First-principles data

crystal  system  theory  remark  result
amorphous InGaZnO₄ cooled from the melt at 3 K/ps  O atom (neighbours Ga at 1.89 Å (which has 4 O), Zn at 1.96 Å (4 O), Zn at 2.02 Å (4 O), Ga at 2.09 Å (3 O); 3.23 Å from the defect) at an O vacancy holding one H (charge -1; as H on metal; the missing O was bonded to 2 Ga and 1 Zn; nearest metals Ga at 1.6 Å, Zn at 1.7 Å, Ga at 2.1 Å, Ga at 3.1 Å and Zn at 3.5 Å)  LAK ΔSCF on r²SCAN geometries  not checked against measurements; a learned potential made the glass; it may ionize in a larger cell; metals trap two of the electrons, and in HSE06 such forms are almost never as stable as charge +1; without the cell's charged background, about 0.2 eV higher per unit of positive charge  XPS chemical shift ΔEb of the O 1s level relative to its mean in the defect-free film 0.41 eV
zincblende GaAs  Hᵢ-O_As pair, charge +2, atom: O with 1 H at 0.98 Å and 2 Ga at 2.05 to 2.06 Å, part of the defect  PBEsol ΔSCF on r²SCAN geometries  such values missed their lab check; one k-point can split like atoms by about 0.3 eV; less sure, as charge may have moved towards the hole  O 1s XPS chemical shift vs. O on the As site (q = +1) 1.50 eV
In-Ga-Zn oxide (amorphous, 4:1:1 metal atomic ratio)  O atom (neighbours Ga at 1.96 Å (which has 4 O), In at 2.11 Å (5 O), In at 2.16 Å (5 O), In at 2.65 Å (6 O); 1.96 Å from the defect) at an O vacancy (charge +2; the missing O was bonded to 3 In and 1 Ga; nearest metals In at 2.2 Å, In at 2.3 Å, In at 2.4 Å, Ga at 2.4 Å and In at 3.1 Å)  LAK ΔSCF on r²SCAN geometries  not checked against measurements; a learned potential made the glass; without the cell's charged background, about 0.2 eV higher per unit of positive charge  XPS chemical shift ΔEb of the O 1s level relative to its mean in the defect-free film 0.69 eV
(101)-oriented α-cristobalite SiO₂ with a single-silanol surface concentration of 4.9 × 10¹⁴ cm⁻²  O atom (in Cl2HHfO2; bonded to H, O and Hf) of the adsorbed product of the step O-HfCl3* + H2O2 → O-HfCl2(OOH)* + HCl (earlier: HfCl4 binds at O-H and loses Cl as HCl), at a coverage of 0.61/nm²  PBEsol ΔSCF on r²SCAN+rVV10 geometries  not checked against measurements; the product may have lower forms; less sure, as electrons probably drifted into a level that the hole pulls down  O 1s XPS chemical shift vs. O bonded to both H and O in the free H₂O₂ molecule -0.03 eV